With r²SCAN, we obtain for neutral C at an interstitial site (C$_{i}$) in W$_3$Ge (#223) (cell size N$_{atoms}$ = 32) a density of states within about 0.4 eV of the Fermi energy of 0.454 states/eV per atom.